{"compound": "a-HfAl₂O₅", "system": "reaction Hf-O + NH3 → Hf-NH2 + H-O of one molecule with one Hf-O bond, at one 1.96 Å bond picked for a low product, with the attacked Hf bonded to 6 O, and the leaving O to 2 Hf at an angle of 139° to the bond, at the transition state", "method": "r2SCAN+rVV10", "remark": "a learned potential made the glass; other bonds change too; leaves out any barrier to the bond's final parting", "net charge on the attacked Hf by Bader partitioning [e]": 2.61, "net Bader charge on the departing O [e]": -1.41, "QTAIM charge of the molecule's N atom [e]": -1.52, "AIM charge on the hydrogen atom being transferred [e]": 0.54}
{"compound": "bare Ni(111)", "system": "ordered monolayer of the sulfonic acid C4H10O3S (R-SO3H → RSO3* + ½ H2, R = butyl), 3.85 molecules per nm², 1 per cell", "method": "rev-vdW-DF2", "remark": "not checked against measurements; uncertain by about 0.2 μB", "m_spin(coated FM slab) − m_spin(uncoated FM slab) [μB per molecule]": 0.2}
{"compound": "near-interface O dangling-bond defect (O bonded to two Al) with additional H in a-Al₂O₃/monolayer MoS₂", "system": "1.3 Å into the amorphous Al2O3 from interface 1", "method": "r2SCAN+rVV10", "remark": "one site in one model; the defect moves or rebonds away from this site; a lower structure may be missing; not checked against measurements", "passivation reaction energy (negative if exothermic) exchanging atoms with H₂ molecules at a Fermi level at mid-gap of monolayer MoS₂ [eV]": -1.88}
{"compound": "conversion of surface-bound cyclo[C(CHO)CHCHCHCH] to cyclo[C(CO)CHCHCHCH] by O adatoms, with OH* as co-product, on Ir(100)", "method": "rev-vdW-DF2", "remark": "not checked against measurements", "ΔrE for separately adsorbed species [eV]": -0.21}
{"compound": "clean (110) face of GaAs", "system": "reaction SiH4(g) → SiH3* + H* (dissociative adsorption; SiH3 goes to the As atom and H to the Ga atom) at two top atoms that face each other across a trough (bare Ga and bare As), 1.35 nm² cell", "method": "ωB97M-V//r2SCAN+rVV10", "remark": "not checked against measurements", "E_ads before reaction (negative = bound) [eV]": -0.38, "reaction energy ΔE, separated reactants → product [eV]": -0.28}
{"compound": "bare Co(0001)", "system": "ordered monolayer of the phosphonic acid C18H39O3P (R-PO(OH)2 → RPO3H* + ½ H2, R = octadecyl), 3.81 molecules per nm², 1 per cell", "method": "r2SCAN+rVV10 on rev-vdW-DF2 geometries", "remark": "not checked against measurements", "energy change per molecule on reaction of the gas with the uncoated surface (negative if energy is released) [eV]": -3.31, "work function Φ of the uncoated substrate [eV]": 5.12}
{"compound": "IrO2", "space_group": "P42/mnm", "system": "Pd migration by the vacancy mechanism, on Ir's site, paired with a vacancy of Ir, rich limits set by the pure elements or spontaneous vacancies, ignoring other compounds", "method": "DFT (r2SCAN)", "remark": "this method missed its lab check; a structure wasn't relaxed in its final electronic state; diffusion in real samples may be far faster", "diffusion activation energy at the equilibrium vacancy concentration under Ir-rich conditions [eV]": 8.38, "diffusion activation energy at the equilibrium vacancy concentration under O-rich conditions [eV]": 5.53}
{"compound": "amorphous indium-gallium oxide (3:1 In:Ga)", "system": "O vacancy holding one H (charge -1; with two electrons trapped on metals)", "method": "DFT (r2SCAN)", "remark": "not checked against measurements; a learned potential made the glass; with the core hole its sign may differ; most sites may ionize in a larger cell; some sites aren't minima in HSE06; some sites include a lasting rearrangement of the glass; most sites are probably less stable than at charge +1", "1σ spread of the initial-state O 1s core-level shift over 18 defect sites, each averaged over all O within 4 Å of the defect, referenced to the same atoms without the defect [eV]": 0.12}
{"compound": "Q³ α-cristobalite SiO₂(101) surface (4.9 SiOH nm⁻²)", "system": "band of the Si-O stretch of OH bonded to Hf and Si (one mode per cell) at the reacting site after the step O-Hf(C5H5)(OH)2* + H2O → O-Hf(OH)3* + CpH (earlier: HfCp(NMe2)3 binds at O-H and loses NMe2 as HNMe2, then H2O replaces the grafted group's NMe2 with OH, releasing HNMe2 (twice)), 1.6 nm² cell", "method": "DFT (PBEsol)", "remark": "not checked against measurements; the product may have lower forms; rough, from few k-points", "in-plane IR intensity per cell (x + y) [km/mol]": 88}
{"compound": "Ru(cyclo[C(C(CH3)2)CHCHC(CH3)CHCH])(chd) adsorbed on Ru(10-11)", "system": "chd: 1,3-cyclohexadiene", "method": "rev-vdW-DF2", "remark": "an adsorbate's ring lies on the surface, and has nearly left its metal", "adsorption-induced work function change at a coverage of one adsorbate per 1.59 nm² [eV]": -1.21}
{"compound": "SrZrO₃ perovskite (2 Sc_Zr + 1 O vacancy per 8 f.u.)", "system": "lowest arrangement found, stress-free, space group Pm, pseudocubic axes a ≤ b ≤ c", "method": "PBEsol on r2SCAN+rVV10 geometries", "remark": "not checked against measurements", "a-axis Born effective charge averaged over the Sr atoms [e]": 2.51, "mean Born charge of strontium in the b direction [e]": 2.44, "mean Sr Born charge Z* parallel to the c axis [e]": 2.49, "a-axis Born effective charge averaged over the Zr atoms [e]": 5.92, "mean Born charge of zirconium in the b direction [e]": 5.77, "mean Zr Born charge Z* parallel to the c axis [e]": 5.74}
{"compound": "reaction Si2H6* → 2 SiH3* on Si-terminated IrSi(011) (axes b < a < c) precovered with 4.4 PF3 per nm²", "system": "1.57 nm² cell", "method": "harmonic transition-state theory on rev-vdW-DF2", "remark": "this method missed its lab check on clean surfaces' barriers; only an estimate, as no saddle converged; further bonds break past the saddle", "log10 k_fwd (s⁻¹) at 200 °C": -3.5, "log10 k_fwd (s⁻¹) at 300 °C": -1.1, "log10 k_fwd (s⁻¹) at 400 °C": 0.6, "log10 of the reactive sticking probability at 300 °C, assuming no blocking by the layer": -13.8}
{"compound": "monoclinic zirconium oxide", "space_group": "P2₁/c", "system": "aluminum substituting for zirconium next to a vacant oxygen site, charge +2, spin 1/2, on the O site with 3 Zr at a mean 2.09 Å, about C1 symmetry, nucleus: Al with 5 O at 1.85 to 1.91 Å, part of the defect, 1.86 Å from the atom with the most spin", "method": "hybrid DFT (HSE06)", "remark": "the isotropic part lacks core polarization", "a_iso(²⁷Al) [MHz]": -29.0, "²⁷Al anisotropic hyperfine constant b (A∥ = a + 2b) [MHz]": 1.29}
{"compound": "amorphous oxide with a metal composition of In:Ga:Zn = 5:1:6", "system": "Zn atom (bonded to 4 O; 3.52 Å from the defect) at interstitial H (charge +1; as a hydroxyl; nearest metals Zn at 2.4 Å, Ga at 2.5 Å, In at 2.7 Å, In at 2.7 Å and In at 3.0 Å)", "method": "HSE06 on r2SCAN geometries", "remark": "such values missed their lab check; a learned potential made the glass; includes a lasting rearrangement of the glass", "⁶⁷Zn quadrupole coupling constant (C_Q) [MHz]": 18.0}
{"compound": "neutral aqueous hydrolysis of Si(OH)₃-F at the Si–F bond", "system": "6 further explicit waters, in pure water, associative path", "method": "B3LYP-D4/C-PCM", "remark": "this method missed its lab check", "Gibbs free energy at 25 °C of the upper point relative to the lower point (points taken from the ωB97M-V barrier) [kJ mol⁻¹]": 52.2}
{"compound": "tetragonal SrTiO3", "space_group": "I4/mcm", "system": "Zn on Ti's site, net spin 1 μB at charge -1 and 0 μB at charge -2", "method": "DD-r2SCAN", "remark": "one charge is never the lowest (negative U); depends on the cell's size; may include a distortion of the host itself", "mass-weighted atomic displacement between the relaxed -1 and -2 charge states [amu^½ Å]": 3.68, "ΔR_max between charge states -1 and -2 [Å]": 0.26}
{"compound": "Ni impurity at the Σ19 (331)/[1-10] symmetric tilt boundary of fcc Cu", "system": "0.9 solute atoms per nm²", "method": "RPBE", "remark": "the same calculation in r2SCAN missed its lab check; the solute's site lies off the boundary plane", "segregation energy at the most stable site, relative to the most stable site in bulk Cu (negative = bound) [eV]": -0.04}
{"compound": "clean silicon (001) surface with the 2×1 reconstruction", "system": "reaction GeH3C4H9(g) → GeH2C4H9* + H* (dissociative adsorption) at neighbouring atoms of two dimers in one row (bare Si and bare Si), 2.36 nm² cell", "method": "rev-vdW-DF2//r2SCAN+rVV10", "remark": "r2SCAN+rVV10 missed its lab check on barriers; a state with two lone dangling bonds may have a lower, spin-polarized form", "energy barrier relative to the adsorbed reactants [eV]": 0.34, "saddle-point energy relative to the reactant asymptote [eV]": -0.45, "backward energy barrier [eV]": 1.62, "overall energy barrier (largest rise from any state to a subsequent one) [eV]": 0.34}
{"compound": "4H-silicon carbide", "system": "lanthanum substituting for carbon, 4H polytype, hexagonal (h) C site, charge +3, La relaxed off the site, no free-carrier scattering, 1e20 defects/cm³, 300 K, relaxation-time approximation", "method": "r2SCAN + T-matrix and Boltzmann transport", "remark": "this method missed its lab check on dopants that give free carriers; the defect's scattering is probably a little low", "phonon frequency at 50% thermal conductivity accumulation [THz]": 2.1, "MFP below which phonons contribute 50% of the lattice thermal conductivity [nm]": 820}
{"compound": "zinc-blende SiGe", "space_group": "F-43m", "system": "Nb on Si's site, an ordered alloy, charge -1, spin 1, about Td symmetry, nucleus: Ge with 3 Si at 2.38 Å and 1 Nb at 2.53 Å, 2.53 Å from the atom with the most spin, mean of 4 alike", "method": "DD-PBE0 on HSE06 geometries", "remark": "the isotropic part lacks core polarization", "a_iso(⁷³Ge) [MHz]": 13.4, "⁷³Ge anisotropic hf coupling A_aniso (A∥ = A_iso + 2A_aniso) [MHz]": 0.41}
{"compound": "palladium at the Σ5 (001) twist grain boundary in face-centered cubic rhodium", "system": "one solute atom per 0.72 nm²", "method": "DFT (PBEsol)", "remark": "only its sign in r2SCAN was checked against measurements", "change in ideal work of separation per segregant atom, Rice-Wang thermodynamic model, segregant at its most favourable site on either fracture surface (negative if embrittling) [eV]": -0.25}
{"compound": "freestanding GaN thin film with (0001) orientation and 6 cation layers derived from the wurtzite structure (P63mc)", "system": "2×2 cell, with 4 × (OH⁻ added on the positive face and H⁺ added on the negative face) per 35 Å² cell", "method": "r2SCAN+rVV10", "remark": "not checked against measurements; the relaxation didn't fully converge", "distance between cation planes 1 and 2, counting from the positively polarised side [Å]": 3.024, "distance between cation planes 2 and 3, counting from the positively polarised side [Å]": 2.594, "distance between cation planes 3 and 4, counting from the positively polarised side [Å]": 2.609, "distance between cation planes 4 and 5, counting from the positively polarised side [Å]": 2.609, "distance between cation planes 5 and 6, counting from the positively polarised side [Å]": 2.615}
{"compound": "ruthenium oxide", "space_group": "P4₂/mnm", "system": "boron diffusing interstitially", "method": "PBEsol on rescaled r2SCAN geometries", "remark": "not checked against measurements; run without spin, though r2SCAN would give the crystal moments", "activation barrier for 3D migration neglecting zero-point vibrational energy [eV]": 2.31, "3D diffusion barrier with r2SCAN zero-point correction [eV]": 2.26}
{"compound": "a-InGaZnO₄", "system": "reaction In-O + H2 → In-H + H-O of one molecule with one In-O bond, at one 2.26 Å bond picked as typical, with the attacked In bonded to 6 O, and the leaving O to 2 Zn and 2 In at angles of 90°, 99° and 132° to the bond", "method": "r2SCAN+rVV10", "remark": "this method missed its lab check on reaction energies; a learned potential made the glass; other bonds change too; the search is unsure in glasses with a metal; reducing the cations instead may be far more favourable", "ΔEr with respect to the isolated gas molecule and the empty glass host (exothermic if < 0) [eV]": 1.12}
{"compound": "amorphous oxide with a metal composition of In:Ga:Zn = 2:3:1", "system": "O atom (bonded to 1 In and 2 Ga; 3.26 Å from the defect) at an O vacancy (charge +2; the missing O was bonded to 1 In and 2 Ga; nearest metals Ga at 2.3 Å, Ga at 2.4 Å, In at 2.6 Å, Zn at 2.8 Å and Ga at 3.1 Å)", "method": "DFT (r2SCAN)", "remark": "not checked against measurements; a learned potential made the glass; includes a lasting rearrangement of the glass; without the cell's charged background, about 0.2 eV higher per unit of positive charge; with the core hole its sign may differ", "initial-state O 1s core-level binding energy shift relative to the O average in the defect-free film [eV]": -0.39, "initial-state oxygen 1s core-electron binding energy minus that of the same atom without the defect [eV]": 0.13}
{"compound": "cubic yttrium(III) oxide", "space_group": "Ia-3", "system": "hydrogen interstitial, net spin 0 μB at charge +1 and 1 μB at charge 0", "method": "DFT (r2SCAN)", "remark": "one charge is never the lowest (negative U); this method missed its lab check", "trap level Et − Ev (+/0) [eV]": 4.30, "donor ionization energy (+/0) [eV]": 0.37}
{"compound": "chlorine-terminated monoclinic HfO₂(-111) (2.3 terminal Cl/nm², 6.9 bridging Cl/nm²)", "system": "C atom (bonded to 3 H and O) of intact adsorbed MeOH, coverage 0.76 per nm²", "method": "HSE06 ΔSCF on r2SCAN+rVV10 geometries", "remark": "not checked against measurements", "BE(C 1s) − BE(1s of C bonded to 3 H and O in gaseous MeOH) [eV]": -0.15}
{"compound": "titanium disilicide", "space_group": "Cmcm", "system": "boron interstitial, most stable site, B next to 3 Si and 2 Ti, B taken from B2H6 with release of H2", "method": "r2SCAN+rVV10 on rescaled r2SCAN geometries", "remark": "not checked against measurements", "energy of solution ΔE_sol (ZPE not included) [eV]": 2.37, "solution energy with zero-point vibrational energy (ZPVE) evaluated at the r2SCAN level [eV]": 2.06}
{"compound": "zinc blende ZnO with Zr on 4.17% of the cation sites and compensating vacancies on 4.17% of the cation sites", "system": "stress-free, one quasi-random Zn44Zr2O48 cell", "method": "DFT (PBEsol)", "remark": "not checked against measurements", "total energy relative to the wurtzite structure [meV per formula unit]": 0.3}
{"compound": "Si(SiH₃)₃–Cl + HF reaction in water (Si–Cl cleavage, cluster model of Si following a halogen etch)", "system": "1 further explicit water, etchant at 1 mol/L, associative path", "method": "ωB97M-V/C-PCM//B3LYP-D4", "remark": "this method missed its lab check; in ωB97M-V/SMD it lies below a neighboring minimum, so is no barrier from that side", "relative Gibbs energy of TS1 (Si-F bond forming and H transfer, 25 °C, separated reactants taken as zero) [kJ mol⁻¹]": 54.5}
{"compound": "a-TiSi₂O₆", "system": "one N2 molecule, at one cell's bottleneck, in a ring of 2 Ti, 4 Si and 6 O atoms, centred 1.89 Å from the nearest atom of the undisturbed glass, closest contact N to O 2.52 Å, at the transition state", "method": "r2SCAN+rVV10", "remark": "a learned potential made the glass", "highest harmonic normal-mode frequency of the gas species with the glass network fixed [cm-1]": 2470, "ω_harm of the guest (2nd highest mode, fixed host) [cm-1]": 320, "3rd highest harmonic frequency of the guest (host atoms fixed) [cm-1]": 280, "4th highest guest harmonic frequency in the frozen-host approximation [cm-1]": 220, "5th highest guest harmonic frequency in the frozen-host approximation [cm-1]": 170}
{"compound": "cubic boron arsenide", "space_group": "F-43m", "system": "antimony substituting for boron, net spin 0 μB at charge +2 and 1 μB at charge +1", "method": "hybrid DFT (HSE06)", "remark": "such energies were too low in their lab check", "Eem^vert (e⁻ capture, initial q = +2) [eV]": 0.73, "vertical excitation energy from the defect level to the CBM, initial charge state +1 [eV]": 0.89, "vertical emission energy for radiative hole capture at charge state +1 [eV]": 0.93, "vertical excitation energy from the VBM to the defect level, initial charge state +2 [eV]": 1.10}